The Mn_Cu-C_i pair in cubic Cu (copper) in Fm-3m, No. 225 (108-site supercell, 4.05 Å apart, sharing 1 host neighbour, C beside 6 Cu) was studied in DFT (r2SCAN), where its change in relaxation volume upon pair formation equals 0.0 Å³, its greatest distance moved by a host atom equals 0.14 angstrom, its net Bader charge of manganese equals 0.72 e, its minimum Mn-Cu distance equals 2.53 angstrom, its off-centre shift of manganese relative to its lattice site equals 0.03 angstrom and its net Bader charge of carbon equals -0.94 e.
Within DFT (r2SCAN), the Al_Ir-C_i pair in cubic Ir (iridium) in Fm-3m, No. 225 (108-site supercell, 2.18 Å apart, sharing 4 host neighbours, C beside 5 Ir) is found to have a change in relaxation volume upon pair formation of -0.4 Å³, a greatest distance moved by a host atom of 0.12 angstrom, a net Bader charge of aluminum of 2.26 e, a minimum Al-Ir distance of 2.60 angstrom, an off-centre shift of aluminum relative to its lattice site of 0.19 angstrom and a net Bader charge of carbon of -0.86 e.
The defect pair of interstitial nitrogen and off-center fluorine substituting for aluminum in cubic Al (aluminum) in Fm-3m, No. 225 (108-site supercell, 2.46 Å apart, sharing 2 host neighbours, F beside 3 Al, N beside 4 Al) was studied in DFT (r2SCAN), where its change in relaxation volume upon pair formation equals -0.6 Å³, its greatest distance moved by a host atom equals 0.18 angstrom, its net Bader charge of fluorine equals -1.02 e, its minimum F-Al distance equals 1.86 angstrom, its off-centre shift of fluorine relative to its lattice site equals 1.34 angstrom and its net Bader charge of nitrogen equals -2.44 e.
The N-O interstitial pair in cubic Mo (molybdenum) in Im-3m, No. 229 (108-site supercell, 2.59 Å apart, sharing 1 host neighbour, N beside 6 Mo, O beside 4 Mo) was studied in DFT (r2SCAN), where its change in relaxation volume upon pair formation equals 0.5 Å³, its greatest distance moved by a host atom equals 0.51 angstrom, its net Bader charge of nitrogen equals -1.48 e, its minimum N-Mo distance equals 1.95 angstrom, its net Bader charge of oxygen equals -1.23 e and its minimum O-Mo distance equals 1.93 angstrom.